Simulation summary

* Cu [Fm-3m], Nb substituting for Cu at an extrinsic stacking fault (ESF) on (111): DFT-r2SCAN QTAIM charge of Nb in the site adjacent to the fault plane 1.11 e, nearest-neighbour distance of Nb at the site closest to the fault plane 2.586 Å, niobium Bader net charge away from the fault (bulk-like site) 1.10 e, nearest-neighbor distance of Nb far from the fault 2.586 Å, defect relaxation volume away from the fault, in the bulk-like region 8.2 Å3